DFT results

crystal	symmetry	case	theory	remark	net spin on the atom (in its Voronoi cell) [electrons]
α-quartz SiO2	P3221	As on Si's site next to Mg on Si's site, charge 0, spin 1/2, about C1 symmetry, nucleus: Si with 4 O at 1.61 Å, 1.61 Å from the atom with the most spin	r2SCAN on HSE06 geometries	HSE06, which gave the structure, may spread the hole too far	-0.002